Simulation summary

ωB97M-V/SMD//B3LYP-D4 with no outer waters predicts that the aqueous conversion of [In(N2H5)(OH)(H2O)4]³⁺ (octahedral, singlet, ligand bound by 1 amine N, protonated at amine N) to [In(N2H4)(H2O)5]³⁺ (octahedral, singlet, ligand bound by 1 amine N) (balanced by liquid water; ligand, in any protonation state: hydrazine) (remark: not checked against measurements) has a standard Gibbs energy change (ΔG°, 25 °C) of -10.4 kJ mol⁻¹.
PBE0-D3(BJ)/SMD//B3LYP-D4 with no outer waters gives the aqueous conversion of [Zn(C4H4O6)(H2O)5] (octahedral, singlet, ligand bound by 1 carboxyl O, protonated at alcohol O ×2) to [Zn(C4H4O6)(H2O)3] (octahedral, singlet, ligand bound by 1 alcohol OH and 2 carboxyl O, protonated at alcohol O and coordinated alcohol O) (balanced by liquid water; ligand, in any protonation state: L-tartrate) (remark: not checked against measurements) a standard Gibbs energy change (ΔG°, 25 °C) of -4.8 kJ mol⁻¹.
PBE0-D3(BJ)/SMD//B3LYP-D4 with no outer waters predicts that the aqueous conversion of [Zr(H3SiO4)(OH)4(H2O)]⁻ (distorted octahedral, singlet, ligand bound by 1 O, protonated at O ×3) to [Zr(H3SiO4)(OH)4]⁻ (trigonal bipyramidal, singlet, ligand bound by 1 O, protonated at O ×3) (balanced by liquid water; ligand, in any protonation state: silicate) (remark: not checked against measurements) has a standard Gibbs energy change (ΔG°, 25 °C) of -1.6 kJ mol⁻¹.
ωB97M-V/SMD//B3LYP-D4 with 12 explicit outer waters and a learned potential's vibrations predicts that the aqueous conversion of [SnCl(H2O)5]³⁺ (octahedral, singlet) to [SnCl(H2O)6]³⁺ (pentagonal bipyramidal, singlet) (balancing H2O in the liquid state) (remark: not checked against measurements; unsure by about 10 kJ/mol) has a standard Gibbs energy change (ΔG°, 25 °C) of 12.0 kJ mol⁻¹.